Formula; Symmetry; System; Functional; Remark; Result
Zn2GeO4; R-3, #148; copper incorporated on the zinc sublattice (Cu_{Zn}) (site 1 of 2), 1 in 12; optB88-vdW; -; "net spin moment of the cell 1 μB; largest spin moment on one atom 0.591 μB"
Zr6AlTe2; P31m; Se substituting for Te, 1 in 6; HSE06; -; density of states within about 0.4 eV of the Fermi level 0.565 states/eV per atom
intermetallic Ba2Ag2Sn (0 1 0); C2/c, #15; 6.3 Å film; BLYP+D3; -; work function 0.91 eV
Hf4Cu2YLaN8; Amm2, #38; -; r²SCAN+SOC; -; hole mass (harmonic mean over directions) 0.612 m_e
Zn2CdSTe2; C222, #21; neutral zinc vacancy (V_{Zn}), 24-atom cell; r2SCAN; -; "calculated widest gap near the Fermi level 0.619 eV; calculated gap between filled and empty levels 0.000 eV"
ScTiIrNi; F-43m; (110) surface, 8.8 Å film; PBEsol+DMFT; -; "largest lasting moment of a d shell in the paramagnet 0.233 μB; largest instantaneous moment of a d shell 1.625 μB; mass enhancement of the quasiparticles 1.212"
chalcopyrite InAgSe2; -; silicon incorporated on the silver sublattice (Si_{Ag}), 1 in 10; r²SCAN+D3(BJ); doubtful; substitution energy 2.62 eV
CoC4N2H4Cl2; Cmmm; sheet, 2 layers; rVV10; doubtful; cleavage energy 0.34 J/m2
tantalum molybdenum nitride (Ta5MoN6); P31m, #157; arsenic incorporated on the nitrogen sublattice (As_{N}) (next to 5 Ta), 1 in 18; HSE06; -; substitution energy 6.13 eV
mercury zinc oxide (HgZnO2); I-42d, #122; (1 1 0) slab, 8.8 Å film; r2SCAN; -; surface energy 0.56 J/m2
calcium lanthanum hafnium oxide (CaLa2HfO6); P2_1/c, #14; (0 1 0) slab, 6.0 Å film; PBEsol; -; surface energy 1.04 J/m2
lanthanum rhodium gallium germanide (LaRh2GaGe); I4mm, #107; silicon incorporated on the gallium sublattice (Si_{Ga}), 1 in 5; HSE06; -; substitution energy -0.68 eV
intermetallic TiAg2Al; -; (110)-oriented film, about 8 Å thick, with Nb for the outermost Ti; PBEsol; -; work function 4.42 eV
Pd12Au3Bi; P4/mmm; Li substituting for Pd (site 3 of 5), 1 in 24; r2SCAN; -; "lattice constant a 4.004 Å; lattice constant c 15.85 Å; mean distance from the doped site to its 12 nearest neighbours 2.800 Å; change in volume per atom -0.306 %"
cobalt zinc oxide (CoZnO2); Pc, #7; neutral cobalt-on-zinc antisite defect (Co_{Zn}), 32-atom cell, from the pure elements; r2SCAN; doubtful: it includes the strain energy of another functional's geometry; formation energy 1.04 eV
Mg2InN; P63/mmc; (11-20) surface, 4.8 Å film; HSE06; -; calculated band gap 0.00 eV
intermetallic Zr5Ag (1 0 1); P4/mmm, #123; 12.2 Å film; HSE06; -; work function 3.36 eV
FeSi2; Cmce; Hf substituting for Fe (site 2 of 2), 1 in 16; HSE06; -; substitution energy 2.87 eV
cesium rubidium potassium antimonide (Cs3RbK2Sb2); P3m1, #156; (11-20) slab, 15.4 Å film; LDA; doubtful: the gap is so narrow that the bands may be crossed or inverted; calculated band gap 0.11 eV
Sc8C2TeSeS2; C2/m, #12; -; MACE-MPA-0 (machine-learned potential); -; volume 21.0 Å³/atom
tantalum silicide (TaSi2); P3_112, #151; scandium incorporated on the tantalum sublattice (Sc_{Ta}), 1 in 9; r²SCAN+rVV10; doubtful: it includes the strain energy of another functional's geometry; substitution energy 0.18 eV
Sr2Au2Sb; P4/mbm; -; PET-MAD-S 1.6 (machine-learned potential); -; formation energy -0.85 eV/atom
MoW3S4Se2Te2; P3m1, #156; neutral sulfur vacancy (V_{S}) (site 4 of 4), 36-atom cell; r²SCAN+rVV10; -; "mean outward shift of the defect site's first shell of neighbours -0.007 Å; largest shift of a host atom 0.079 Å"
AuCu3-type Pd3Y (1 1 1); -; 7.0 Å film; HSE06; doubtful: it includes the strain energy of another functional's geometry; surface energy 1.42 J/m2
neptunium chloride (NpCl3); P6_3/m, #176; (0001) slab, 10.5 Å film; HSEsol; -; ionization potential 5.78 eV
intermetallic Ti3TaMn2 (1 0 1); P4/mmm, #123; 11.3 Å film; r2SCAN; -; magnetic moment 0.24 μB/atom
zirconium tantalum molybdenum carbide (Zr2Ta2MoC5); C2/m, #12; nitrogen incorporated on the carbon sublattice (N_{C}) (next to 6 Ta), 1 in 15; r2SCAN; -; density of states within about 0.4 eV of the Fermi level 0.233 states/eV per atom
yttrium telluride (Y8Te); P-62m, #189; bismuth incorporated on the yttrium sublattice (Bi_{Y}) (12-fold site), 1 in 24; r2SCAN; -; "lattice constant a 9.322 Å; lattice constant c 3.841 Å; mean distance from the doped site to its 12 nearest neighbours 3.562 Å; change in volume per atom -0.584 %"
NbIrNiZn; I-4m2; -; r²SCAN-L; doubtful: the average over energy may be far from the value at the Fermi level itself, and can even change the other way; density of states within about 0.4 eV of the Fermi level 0.603 states/eV per atom
scandium bismuth telluride (Sc3Bi2Te); C2/c, #15; -; PBEsol; -; density of states within about 0.4 eV of the Fermi level 0.483 states/eV per atom
barium magnesium oxide (BaMgO2); P4/nmm, #129; (1 0 0) slab, 11.8 Å film; r2SCAN; -; ionization potential 4.18 eV
Sr2Ba2P2O (1 0 0); I4/mmm, #139; 9.6 Å film; sX-LDA; -; calculated band gap 0.84 eV